Computed values

At the optB88-vdW level, a neutral Si vacancy (site 1 of 7) in GeSi7 [C2/m] (32-atom cell) (remark: doubtful: the cell, or its vacuum, may be too small for this result) shows a calculated max. energy gap near E_F of 0.515 eV and a calculated energy separation between the highest filled and lowest empty states of 0.515 eV.

According to TPSS, a sheet of InGaSe2 has an ionization potential of 5.96 eV.

At the HSE06@PBE level, the β-Ga2Se3(010) surface [Cc, no. 9] (6.0 Å thick film) shows an ionization potential of 6.21 eV.

At the PBE level, a Sn dopant on an As site (site 2 of 2) in Ga2PAs [R3m, no. 160] (sublattice concentration 1/8) (remark: doubtful: it includes the strain energy of another functional's geometry) shows a substitutional energy of 1.58 eV.

At the rev-vdW-DF2 level, HfPtS4 [P2/m, no. 10] shows a lattice parameter along the a axis of 5.739 Å, a b-axis lattice constant of 3.603 Å, a unit-cell edge length c of 5.895 Å, a theoretical density of 6.840 g/cm3 and an angle β between the conventional lattice vectors a and c of 92.09 °.

According to PBE, the CuAl3(010) surface [R-3m, no. 166] (4.2 Å thick film) (remark: doubtful) has an electronic DOS in a window of about ±0.2 eV centered on the Fermi energy of 0.357 states/eV per atom.

At the PBE+D3(BJ) level, a neutral S vacancy in Mo2SSeTe2 [P3m1] (24-atom cell) shows an average outward movement of the atoms coordinating the defect site of -0.001 Å and a maximum atomic displacement in the host lattice of 0.100 Å.

According to MACE-MPA-0 (machine-learned potential), NiCoSi4 [R-3m] has a ΔH_f of -0.44 eV atom⁻¹.

At the PBE level, the cubic ZrC(001) surface (7.1 Å thick film) shows a mean nearest-neighbour (NN) spacing of 2.293 Å, a vertical distance between the film's topmost and bottommost nuclei of 4.645 Å and a shortest interatomic distance of 2.263 Å.

According to PBE, a neutral K vacancy defect in KPt2Se3 [R-3m, no. 166] (simulation box of 24 atoms) (remark: doubtful) has a net magnetic moment of the simulation cell (spin only) of 0.965 μ_B.

At the LDA level, the (010) surface of Pb2O3 [P21/c] (11.5 Å film) (remark: doubtful: it includes the strain energy of another functional's geometry) shows a surface energy per unit area of 0.96 J/m².

At the rVV10 level, ScSnGeSbSeS4 [P3m1] shows a theoretical density of 4.389 g/cm3, a mean nearest-neighbour (NN) spacing of 2.728 Å, a lattice parameter along the a axis of 3.945 Å, a unit-cell edge length c of 15.87 Å, an average distance from Se to its 3 nearest neighbors of 2.662 Å and an average distance from S to its 3 nearest neighbors of 2.749 Å.

According to PBEsol, a (001) film of TiO2 (approximately 9 Å thick, with Se on the outermost O sites) has an ionization potential of 6.66 eV.

According to PBEsol, a neutral Si vacancy defect in Ca3SiO [Imma, no. 74] (30-atom cell, chemical potentials of the pure elements) has a defect formation energy of 3.31 eV.

At the rVV10 level, Bi substituting for Sn in SnGeBr2I2 [P2/m] (1 in 4) shows a substitutional energy of 1.26 eV.

At the PBE+D4 level, the InGa2P2As(100) surface [Imm2, no. 44] (4.0 Å thick film) shows an EA of 3.68 eV.

According to PBEsol, the (11-20) surface of Cd3Se2Te [P3m1] (4.4 Å film) has a surface energy per unit area of 0.25 J/m².

At the PBEsol level, the L12 Pd3Fe(111) surface [Pm-3m, no. 221] (11.0 Å thick film) (remark: doubtful) shows an electronic DOS in a window of about ±0.2 eV centered on the Fermi energy of 1.009 states/eV per atom and a DOS spin polarization near E_F of -40.11 %.

At the MACE-MPA-0 (machine-learned potential) level, the (010) surface of Sn3Te2 [P21/m] (6.0 Å film) shows a surface energy per unit area of 0.17 J/m².

At the PBE level, N substituting for O (site 2 of 3) in Ta2O5 [Cmmm] (5% N) shows a net magnetic moment of the simulation cell (spin only) of 1.001 μ_B and a maximum atom-resolved spin moment of 0.456 μ_B.

According to PBEsol, Ti substituting for Sn (site 2 of 3) in SnGe [P3m1] (1 in 12) has a lattice parameter along the a axis of 4.236 Å, a unit-cell edge length c of 10.84 Å, an average distance from the dopant site to its 4 nearest neighbors of 2.624 Å and a volume change per atom of -2.574 %.

At the PBE level, SiGeO4 [P21/c] shows a ΔH_f of -2.09 eV atom⁻¹.

At the PW91 level, the PtNiSi(100) surface [I-4m2, no. 119] (9.7 Å thick film) (remark: doubtful: it includes the strain energy of another functional's geometry) shows a surface energy per unit area of 1.38 J/m².

At the PBEsol level, a neutral Ge-on-Sn antisite (site 1 of 3) in Sn3Ge7 [Cm, no. 8] (simulation box of 30 atoms) shows an electronic DOS in a window of about ±0.4 eV centered on the Fermi energy of 0.113 states/eV per atom.

According to HSE06@PBE, the (100) surface of NaLaCd4P4 [P2/m] (21.0 Å film) has an EA of 3.03 eV.

According to PBE+D3(BJ), a Cl dopant on a Se site in WSSe [P-3m1, no. 164] (sublattice concentration 1/8) has a substitutional energy of 1.01 eV.

According to HSE06@PBE, InGaPAs [R3m, no. 160] has a calculated direct band gap of 0.738 eV.

According to PBE, a neutral Ta vacancy in TaMoCN [P3m1] (36-atom cell) has an electronic DOS in a window of about ±0.4 eV centered on the Fermi energy of 0.372 states/eV per atom.

According to optB88-vdW, the SnGeSe2(11-20) surface [R3m, no. 160] (8.2 Å thick film) has an EA of 4.19 eV.

According to LDA, wurtzite-derived MgGeN2 (remark: doubtful: it includes the strain energy of another functional's geometry) has a ΔH_f of -0.86 eV atom⁻¹.

At the r2SCAN level, the (10-10) surface of Hf2CN [P-3m1] (10.9 Å film) (remark: doubtful: it includes the strain energy of another functional's geometry) shows a surface energy per unit area of 2.72 J/m².

At the r2SCAN level, the (100) surface of LiLaTiO4 [P4/nmm] (9.4 Å film) shows an ionization potential of 5.16 eV.